DFT results

[r2SCAN] Ni3Si4 (R-3m), (11-20) facet, film thickness 3.6 Å: specific surface energy = 1.66 J/m²
[r2SCAN+rVV10] beta-HgS (F-43m), Ni substituting for Hg, 1 in 16 (remark: doubtful: the run may have ended in a false, metastable or unconverged electronic or spin state): total magnetization of the cell = 2.074 Bohr magnetons
[HSE06] RuMn4Hf5 (P4/mmm), (110) facet, film thickness 8.9 Å: net spin moment = 1.16 Bohr magnetons per atom
[HSE06] magnesium tin nitride (Pna2_1), (100) facet, film thickness 11.8 Å: electron affinity = 4.04 eV
[HSE06] PtIr5Mo2 (Amm2): calculated energy gap = 0.00 eV
[r2SCAN+SOC] Ta5Ga2C3 (R-3m), Li substituting for Ga, 1 in 8 (remark: doubtful): substitution energy E_sub = 1.22 eV
[PBEsol] Ga8NiCo3Ba4 (Cm): V/N = 20.9 Å³ per atom
[HSE06] PbCuY, slab cut parallel to the (10-10) plane, about 8 Å thick, with silver in place of the outermost copper: density of states within about 0.2 eV of the Fermi energy = 0.462 states/eV per atom
[MGGAC] Sc4GeTe3 (Cmmm): density of states within about 0.4 eV of the Fermi energy = 0.479 states/eV per atom
[HSE06] Ru6TiSc5 (Cmmm), Ru_{Sc}[0] (site 3 of 3), 36 atoms/cell: density of states within about 0.4 eV of the Fermi energy = 0.439 states/eV per atom
[HISS] diyttrium tritelluride (Fddd), (001) facet, film thickness 6.4 Å: calculated energy gap = 2.15 eV
[SevenNet-0 (machine-learned potential)] ZnCdGe2N4 (Pc): GH = 69.39 GPa, Hill-averaged Young's modulus = 180.1 GPa, max. Γ phonon freq. (computed cell) = 706.1 cm^-1, enthalpy of mixing ΔH_mix from the Pna21 end members ZnGeN2 and CdGeN2 = 19.67 meV atom⁻¹, polycrystalline Poisson's ratio ν (Hill average) = 0.298, longitudinal wave speed cL in a polycrystal = 6.229 km/s
[PBEsol] calcium monouranate (R-3m): ε∞ (isotropic average) = 6.218, orientationally averaged refractive index in the long-wavelength limit = 2.494, extraordinary minus ordinary refractive index = -0.327
[PBEsol] Ga2CuAsTe2 (I-4m2), (100) facet, film thickness 10.4 Å: specific surface energy = 0.53 J/m²
[r2SCAN] Bi2Ge2O7 (C2/m): V/N = 14.7 Å³ per atom
[r2SCAN0] low quartz (silicon(IV) oxide): calculated largest Eg near the Fermi energy = 8.824 eV, calculated gap between the highest occupied and lowest unoccupied levels = 8.824 eV [measured: band gap 9.0 eV (quartz, approximate)]
[optB86b-vdW] CuNiRu (P3m1): density of states within about 0.4 eV of the Fermi energy = 1.209 states/eV per atom
[PBEsol] ZnSn4MgO6, two-dimensional crystal (remark: doubtful): ionization potential (IP) = 5.07 eV
[r2SCAN] NiZrSi (Imm2): density of states within about 0.4 eV of the Fermi energy = 0.543 states/eV per atom
[LDA] HgCd3MgSeTe4 (Cm) (remark: doubtful: it includes the strain energy of another functional's geometry): enthalpy of mixing ΔH_mix from the Imm2 end members Cd4HgSeTe4 and Mg4HgSeTe4 = 6.352 meV atom⁻¹
[r2SCAN] GaNiIr2 (Fm-3m), Fe_{Ir}, 1 in every 16 substituted: cell parameter a = 5.950 angstrom, mean dopant–neighbour distance over the 8 closest atoms = 2.529 angstrom, volume change per atom = -0.371 %
[HSE06] GaSc6N7 (I4/mmm), P_{N} (site 3 of 4), x_P = 14.3% (remark: doubtful: the k-points may have missed a band edge, or a crossing of bands): calculated gap between the highest occupied and lowest unoccupied levels = 0.088 eV
[HSE06] BiAlS2 (P2/c) (remark: doubtful: it includes the strain energy of another functional's geometry): E_form = -0.84 eV/atom
[HSE06] Mo3Ga2B2 (Immm) (remark: doubtful: it includes the strain energy of another functional's geometry): E_form = 0.13 eV/atom